Simulation summary

According to r2SCANh, h-BaTiO3 has a net magnetization of 0.00 μB/atom.

At the r2SCAN level, CoSe in F-43m shows a shear modulus of elasticity of 27.6 GPa and a modulus of elasticity of 71.9 GPa.

According to r2SCAN, Sm3NbO7 in P21/c has an enthalpy of formation of -3.53 eV per atom.

According to G0W0 from r2SCAN, before the exciton, Tl2Ta4O11 in No. 15 has a theoretical G₀W₀ quasiparticle gap (excitonic effects neglected) of 3.79 eV.

According to r2SCAN+rVV10, CH2B3N3 in No. 25 has a volume of 8.2 A^3/atom.

At the r2SCAN level, Cu3Si in P63/mmc shows a volume of 11.6 A^3/atom.

At the r2SCAN, with independent particles level, Ta2NbMoCN3 in No. 156 shows an extinction coefficient k of the film at 365 nm of 2.07 and a film refractive index at 365 nm of 3.97.

At the r2SCAN level, LiAg2Sb in No. 59 shows a net magnetization of 0.00 μB/atom.

At the r2SCAN level, SrNi3Sb3 in R-3c shows a crystallographic density Dx of 7.04 g/cm3, a cohesion energy of 3.67 eV per atom and a density of states at the Fermi level of 0.381 per eV per atom.

According to HSE06, GeICl in No. 62 (carriers: electrons) has a HSE06 conduction-band effective mass in the light-mass direction of 0.22 m_e, a largest principal electron effective mass (HSE06) of 6.56 m_e, an assured DOS mass md* for electrons from HSE06 of 1.73 m_e, an electron complexity factor (HSE06) of 6.9, an assured electron complexity factor (HSE06) of 6.8 and a minimum vertical separation between the two lowest conduction bands near the CBM (HSE06) of 0.00 eV.

At the HSE06 level, LiO2 in Cccm shows a theoretical energy band gap of 2.46 eV.

At the r2SCAN level, GaBF4 in No. 121 shows an ε∞ (r2SCAN) of 2.29.

According to r2SCAN, BaCa4Se5 in No. 166 has a shear modulus of elasticity of 32 GPa and a modulus of elasticity of 78 GPa.

According to r2SCAN, MgGa2GeSb4 in No. 82 has a shear modulus of elasticity of 26 GPa and a modulus of elasticity of 65 GPa.

According to r2SCAN, HgZnGeS4 in No. 82 has a bulk modulus B of 43 GPa.

At the r2SCAN with the gap of HSE06, with independent particles level, CaY4ReIr2AlH24 in No. 160 shows an extinction coefficient k of the film at 193 nm of 1.26 and a film refractive index at 193 nm of 2.55.

At the PBEsol level, Sr3PbMg2Mo2O12 in No. 86 shows a crystallographic density Dx of 6.12 g/cm3 and a ΔE vs. competing phases of 22 meV per atom.

At the r2SCAN level, Sr2Rh in No. 140 shows an enthalpy of formation of -0.14 eV per atom.

According to HSE06, ErLuO2(O2) in No. 8 (remark: 4f levels left out) has a theoretical energy band gap of 5.92 eV.

At the r2SCAN level, Tl2CdSnS4 in No. 121 shows a net magnetization of 0.00 μB/atom.

At the HSE06 level, CaHgO2 in No. 166 shows a theoretical direct band gap of 4.21 eV and a theoretical Eg (with SOC) of 3.70 eV.

According to G0W0 from r2SCAN, TaBeB in P-6m2 has a G0W0 electron lifetime at 2 eV of 25.4 fs, an electron inelastic mean free path λ at 2 eV in the G0W0 approximation of 21.2 nm and an electron inelastic mean free path λ at 5 eV in the G0W0 approximation of 2.7 nm.

At the r2SCAN level, Zn2Hf(CN2)N2 in No. 164 shows a net magnetization of 0.00 μB/atom.

At the DD-RSH-CAM with spin-orbit coupling level, monoclinic GaAlO3 in C2/m shows a theoretical DD-RSH-CAM minimum direct gap minus fundamental gap of 0.06 eV.